Q: What does r2SCAN+rVV10 give for rhombohedral Al2O3 (0001) with a CaMg2N2 (0001) overlayer?
A: The W_sep is 2.14 J m-2, the closest atomic contact across the interface is 1.84 Å and the dipole-induced potential shift at the interface is 0.796 eV.

Task: estimate the DFT-r2SCAN result for a Ni3V gate on amorphous ZrO2 (remark: a learned potential made the glass; this method failed a lab check: effective work function on HfO₂).
Answer: effective work function 4.34 eV

Task: estimate the r2SCAN+rVV10 result for AuSn (0001) with a Nb5N6 (0001) overlayer.
Answer: W_sep 1.90 J m-2, closest atomic contact across the interface 2.83 Å and contact potential difference -0.847 eV

Q: What does DFT-r2SCAN give for hexagonal Lu3Pd2In3 in P-62m?
A: The ΔE_f is -0.78 eV/atom.